Computed values

Calculations on the reaction Hf-O + CH3OH → Hf-OCH3 + H-O of one molecule with one Hf-O bond in HfO2 in non-crystalline form (at one 2.17 Å bond picked as typical, with the attacked Hf bonded to 7 O, and the leaving O to 4 Hf at angles of 101°, 106° and 130° to the bond, with the molecule beside it, before it reacts) with r²SCAN+rVV10 (remark: a learned potential made the glass; other bonds change too) yield a partial charge of the attacked hafnium from Bader analysis of 2.65 e, a Bader charge of the leaving oxygen of -1.31 e, a net Bader charge on the reacting molecule's O of -1.25 e and a q_Bader(transferred H) of 0.65 e.
Calculations on the reaction Hf-O + HF → Hf-F + H-O of one molecule with one Hf-O bond in Hf2Si2O5N2 in non-crystalline form (in the product structure for one 2.02 Å bond of the attacked HfO6 unit, selected for low transition-state energy, the leaving O bridging 2 Hf at an angle of 104°) with r²SCAN+rVV10 (remark: a learned potential made the glass; other bonds change too; the molecule falls apart with no barrier; the attacked bond doesn't fully break) yield a partial charge of the attacked hafnium from Bader analysis of 2.68 e, a Bader charge of the leaving oxygen of -1.32 e, a net Bader charge on the reacting molecule's F of -0.76 e and a q_Bader(transferred H) of 0.66 e.
Calculations on the reaction Hf-O + NH3 → Hf-NH2 + H-O of one molecule with one Hf-O bond in amorphous HfSiO4 (at one 2.16 Å bond picked as typical, with the attacked Hf bonded to 7 O, and the leaving O to 3 Hf at angles of 90° and 147° to the bond, before the molecule comes) with r²SCAN+rVV10 (remark: a learned potential made the glass) yield a partial charge of the attacked hafnium from Bader analysis of 2.64 e and a Bader charge of the leaving oxygen of -1.32 e.